Calculated properties

- β-Si₃N₄, Ir in an interstitial position, overall spin moment 2 μB when the defect charge is +1, 1 μB when it is 0: DFT-r2SCAN (remark: such values missed their lab check) emission width at 0 K (electron capture at charge +1) 0.40 eV, emission width at 0 K (hole capture at charge 0) 0.47 eV
- W(CO)6 adsorbed on dried amorphous SiO2, with strained, exposed Si and 1.4 free OH per nm², coverage 0.69 per nm², intact: ωB97M-V//r²SCAN+rVV10 (remark: the same calculation in r2SCAN+rVV10 missed its lab check; one small patch, and a learned potential made the glass; the surface is metastable, as it has a lower form) adsorption energy (negative if bound) -0.72 eV
- cubic Al (Fm3̄m), freestanding NW (wire axis ∥ [110], D = 0.46 nm), 3 atoms in one repeat length: DFT-r2SCAN share of the bulk's bonds lost in the ideal cut (bonds of up to 3.38 Å) 56 %, share of undercoordinated atoms in the ideal cut 100 %
- amorphous InGaZnO₄ with 6.9×10¹⁴ OH/cm², reaction [C6H6N]* + HfCl4 → Cl* + [C6H6N]HfCl3 at a full inhibitor layer of aniline (bound by aniline + OH* → C6H6N* + H2O; 4.3 per nm²), less one molecule per cell,, 1.16 nm² supercell, gas pressure 10 Pa: transition-state theory on HSE06-D3(BJ)//r²SCAN+rVV10 (remark: not checked against measurements; from a constrained structure, not a true saddle; one patch of a glass that a learned potential made; the slab has a lower form; with estimated vibrations) Arrhenius activation energy of the reaction from the adsorbed state (250 °C) 0.93 eV, log10 of the rate constant of the reaction from the adsorbed state in s⁻¹ (250 °C) 4.1, log10 of the reverse rate constant in s⁻¹ (250 °C) 10.8, log10 of the reaction probability per collision (250 °C) -3.3